Computed values

| compound | space group | case | functional | remark | E<sub>f</sub> [eV] |
|---|---|---|---|---|---|
| In<sub>6</sub>AlP<sub>5</sub>Sb<sub>2</sub> | R3m | neutral Sb vacancy (VSb) (next to 1 Al and 3 In), 42-site supercell, all Δμ = 0 relative to the elemental phases | r²SCAN | doubtful | 1.73 |
| intermetallic Ba<sub>3</sub>SrAu<sub>4</sub> | Im-3m | neutral Sr-on-Ba antisite defect (SrBa), 32-site supercell, all Δμ = 0 relative to the elemental phases | HSE06 | doubtful: it includes the strain energy of another functional's geometry | -0.01 |
| intermetallic MgRhGa | P31m | neutral Rh vacancy (VRh) (next to 6 Ga and 3 Mg), 27-site supercell, all Δμ = 0 relative to the elemental phases | r²SCAN | - | 1.55 |
| indium gallium arsenide In<sub>3</sub>GaAs<sub>4</sub> | Pmm2 | neutral Ga self-interstitial (Ga<sub>i</sub>), 32-site supercell, all Δμ = 0 relative to the elemental phases | BEEF-vdW | - | 1.83 |
| indium gallium aluminum antimonide InGa<sub>4</sub>AlSb<sub>6</sub> | Pm | neutral Ga vacancy (VGa) (site 2 of 4), 24-site supercell, all Δμ = 0 relative to the elemental phases | r²SCAN | doubtful | 2.42 |
| Sn<sub>3</sub>GeSi<sub>2</sub> | I-4m2 | neutral O in an interstitial position (O<sub>i</sub>), 30-site supercell, all Δμ = 0 relative to the elemental phases | SCAN+rVV10 | doubtful: it includes the strain energy of another functional's geometry | -2.49 |
| intermetallic HfZr<sub>2</sub> | P6/mmm | neutral Zr vacancy (VZr), 36-atom cell, Zr-rich growth conditions | MACE-MPA-0 (machine-learned potential) | - | 1.67 |
| H<sub>2</sub>ZnSO<sub>5</sub> | C2/c | neutral Zn vacancy (VZn), 36-site supercell, all Δμ = 0 relative to the elemental phases | r2SCAN+rVV10 | - | 7.37 |
| Ca2Mg3Ga | R-3m | neutral Mg vacancy, 24-atom cell, from the pure elements | LDA | doubtful: it includes the strain energy of another functional's geometry | 1.09 |
| GeSi<sub>6</sub>C<sub>6</sub>Sn | Cm | neutral Si vacancy (VSi) (site 4 of 6), 42-site supercell, all Δμ = 0 relative to the elemental phases | HSE06 | doubtful: it includes the strain energy of another functional's geometry | 6.48 |
| rubidium lithium lutetium chloride Rb<sub>2</sub>LiLuCl<sub>6</sub> | Fm-3m | neutral Cl vacancy (VCl), 40-site supercell, all Δμ = 0 relative to the elemental phases | PBEsol+D3 | doubtful: it includes the strain energy of another functional's geometry | 5.14 |
| intermetallic PtNi<sub>3</sub>Al<sub>4</sub> | I4/mmm | neutral Pt vacancy (VPt), 32-site supercell, all Δμ = 0 relative to the elemental phases | PBEsol | - | 2.18 |
| intermetallic Mg<sub>2</sub>ScPd<sub>3</sub> | P4/mmm | neutral Pd vacancy (VPd) (next to 4 Mg, 6 Pd and 4 Sc), 24-site supercell, all Δμ = 0 relative to the elemental phases | PET-OMat-S (machine-learned potential) | - | 2.01 |
| intermetallic RhPt<sub>2</sub>Cu<sub>8</sub> | C2/m | neutral Rh-on-Cu antisite defect (RhCu) (site 4 of 4), 33-site supercell, all Δμ = 0 relative to the elemental phases | PBEsol | - | 0.36 |
| SnPt<sub>2</sub>S<sub>2</sub>Se<sub>4</sub> | C2/m | neutral Pt-on-Se antisite defect (PtSe) (next to 3 Pt), 27-site supercell, all Δμ = 0 relative to the elemental phases | MACE-MPA-0 (machine-learned potential) | doubtful: it includes the strain energy of another functional's geometry | 1.93 |
| niobium platinum germanide NbPtGe | P-6m2 | neutral Ge-on-Nb antisite defect (GeNb), 36-site supercell, all Δμ = 0 relative to the elemental phases | LDA | doubtful: it includes the strain energy of another functional's geometry | 1.33 |
| intermetallic NpAl<sub>3</sub> | Pm-3m | neutral Np vacancy (VNp), 32-atom cell, Al-rich growth conditions | vdW-DF2 | doubtful: it includes the strain energy of another functional's geometry | 1.05 |
| tantalum tungsten nitride Ta<sub>3</sub>W<sub>2</sub>N<sub>5</sub> | Amm2 | neutral W vacancy (VW) (site 2 of 2), 50-site supercell, all Δμ = 0 relative to the elemental phases | PET-OMat-S (machine-learned potential) | - | -1.09 |
| Ge<sub>2</sub>Si<sub>5</sub>C<sub>5</sub>Sn<sub>2</sub> | R3m | neutral Ge-on-Sn antisite defect (GeSn) (site 1 of 2), 42-site supercell, all Δμ = 0 relative to the elemental phases | PBEsol | - | -0.86 |
| lead tin telluride Pb<sub>3</sub>SnTe<sub>4</sub> | Cmmm | neutral Pb vacancy (VPb) (site 2 of 2), 32-site supercell, all Δμ = 0 relative to the elemental phases | r2SCAN+rVV10 | - | 1.76 |
| Ga<sub>8</sub>TeSe<sub>5</sub>S<sub>2</sub> | Pm | neutral S vacancy (VS) (site 2 of 2), 32-site supercell, all Δμ = 0 relative to the elemental phases | r2SCAN+D3(BJ)-ATM | doubtful: it includes the strain energy of another functional's geometry | 3.52 |
| calcium lanthanum indium oxide CaLa<sub>2</sub>InO | P4/mmm | neutral O vacancy (VO), 30-site supercell, all Δμ = 0 relative to the elemental phases | SevenNet-l3i5 (machine-learned potential) | - | 5.95 |
| copper molybdenum telluride Cu<sub>2</sub>MoTe<sub>4</sub> | I-4 | neutral Te vacancy (VTe), 35-site supercell, all Δμ = 0 relative to the elemental phases | HSE06 | doubtful: it includes the strain energy of another functional's geometry | 2.38 |
| zirconium niobium nitride ZrNb<sub>2</sub>N<sub>3</sub> | P-6m2 | neutral N vacancy (VN) (site 2 of 3), 48-site supercell, all Δμ = 0 relative to the elemental phases | r2SCAN+rVV10 | - | 3.41 |
| La<sub>8</sub>Ge<sub>5</sub>Sb | I-4 | neutral Sb-on-Ge antisite defect (SbGe) (site 2 of 2), 28-site supercell, all Δμ = 0 relative to the elemental phases | vdW-DF2 | doubtful: it includes the strain energy of another functional's geometry | -0.26 |
| PdN<sub>2</sub>O<sub>6</sub> | - | neutral N vacancy (VN) in a sheet, 36-site supercell, all Δμ = 0 relative to the elemental phases | PBEsol | - | 2.14 |
| TaMn4Zn | F-43m | neutral Mn-on-Zn antisite, 24-atom cell, from the pure elements | r²SCAN | doubtful: the cells may be in different spin or electronic states, so their differences needn't come from the stated change | -2.16 |
| intermetallic SrMg<sub>6</sub>Zn<sub>4</sub> | P-6m2 | neutral Mg vacancy (VMg) (11-fold site), 33-site supercell, all Δμ = 0 relative to the elemental phases | PET-OMat-S (machine-learned potential) | - | 1.08 |
| francium cobalt bromide FrCoBr<sub>3</sub> | P6<sub>3</sub>/mmc | neutral Co vacancy (VCo), 30-site supercell, all Δμ = 0 relative to the elemental phases | BEEF-vdW | doubtful: it includes the strain energy of another functional's geometry | 1.10 |
| ScHf3Te8 | C2/m | neutral Sc-on-Hf antisite (site 1 of 2), 24-atom cell, from the pure elements | r2SCAN+D3(BJ) | doubtful: a label or description may not fit the structure that was computed | -0.29 |
| Cs<sub>2</sub>NaNbOF<sub>5</sub> | I4mm | neutral Cs vacancy (VCs), 30-site supercell, all Δμ = 0 relative to the elemental phases | PBEsol | - | 0.98 |
| InClBr<sub>2</sub> | C2 | neutral Cl-on-Br antisite defect (ClBr) (site 1 of 2), 32-site supercell, all Δμ = 0 relative to the elemental phases | r2SCAN+D3(BJ) | - | -0.28 |